InYSeS (P-6m2) by HSE06 with spin–orbit coupling -> Seebeck coefficient at zero doping and 600 K with 1/τ(E) ∝ DOS(E) 903 uV/K, Seebeck coefficient at zero doping and 900 K with 1/τ(E) ∝ DOS(E) 643 uV/K